Calculated properties

formula, system, functional, remark, Bader charge of the O atom [e]
O on N's site in a stack of amorphous Al2O3 between TiN(001) electrodes with 5.2 more O per nm², "4.3 Å inside the electrode from interface 1, at a site bonded to 6 Ti, 8.6×10¹³ per cm²", HSE06, one site in one model, -1.50